defect chalcopyrite cadmium thioaluminate [I-4, no. 82], chlorine at the sulfur position (ClS) by the study of a defect in HSE06 (on r²SCAN+rVV10's structures) → chlorine donor binding energy below the conduction band edge with the HSE06 hybrid functional 0.68 eV, defect acceptor ionization energy EA − EV calculated with HSE06 3.34 eV, HSE06 energy separation between the deepest defect level and the nearest band edge 0.68 eV